Calculated properties

At the r²SCAN+rVV10 level, a (0 0 1) slab of W2O3I4 in C2/m shows a surface energy of 0.13 J/m2.
According to r²SCAN+U+rVV10, α-MgSO4 has a density of 3.07 g/cm³ and an energy above competing phases of -92 meV/atom. Measurements on it find a density of 2.96 g/cm³ (orthorhombic).
According to r²SCAN+U, Zn2CoV2O8 in Cmce has an energy of formation of -2.03 eV/atom.
According to r²SCAN, from the optical spectrum, Bi4AsSe7 in P-3m1 has a plasma energy of the free electrons of 1.90 eV.
According to Boltzmann equation in r²SCAN+U, MgNi2F6 in P-31m has a share of the lattice thermal conductivity that is tunnelling between modes at 300 K by the Boltzmann equation in r2SCAN+U of 3.44 % and a mean width of the phonons, as a share of their frequency, at 300 K by the Boltzmann equation in r2SCAN+U of 1.22 %.
According to r²SCAN, Na2Pt4Sb3 in Cmce has a bulk modulus of 103 GPa.
According to r²SCAN, a (1 1 0) slab of AcAlO3 in Pm-3m has a surface energy of 1.67 J/m2.
At the r²SCAN level, Li8PbO6 in R-3 shows an energy of formation of -1.85 eV/atom.
According to r²SCAN, Cd2BeTe3 in Cmc21 (temperature: 300) has a lattice thermal conductivity in its best direction at 300 K by the Boltzmann equation in r2SCAN of 4.81 W/(m K), a mean lattice thermal conductivity with one isotope of each element at 300 K by the Boltzmann equation in r2SCAN of 4.60 W/(m K), a share of the heat-carrying phonons' scattering that is by four-phonon collisions at 300 K by the Boltzmann equation in r2SCAN of 16.6 %, a free path beyond which half of the heat is carried at 300 K by the Boltzmann equation in r2SCAN of 185.4 nm, a lattice thermal conductivity along a at 300 K by the Boltzmann equation in r2SCAN of 4.28 W/(m K) and a lattice thermal conductivity along b at 300 K by the Boltzmann equation in r2SCAN of 4.50 W/(m K).
According to r²SCAN, Na2Sn(C2O4)2 in C2/c has a shear modulus of 17 GPa and a Young's modulus of 41 GPa.
According to r²SCAN+DMFT at 600 K with a fixed double counting, Dy3Pt5Ga6 in Immm (double counting: fixed, bands: r2scan, kelvin: 600) (remark: with mostly assumed scattering) has a paramagnet's power factor at 600 K by DMFT of 0.0 μW/(cm K²) and a paramagnet's electronic thermal conductivity at 600 K by DMFT of 38.2 W/(m K).
According to the Boltzmann equation for a metal (r²SCAN, scaled by Ziman's formula, with PBEsol's spin-orbit correction), HfTi2C in Cmmm has a phonon-limited resistivity at 77 K by Ziman's formula in r2SCAN, with any correction for spin-orbit coupling of 3.98 μΩ cm.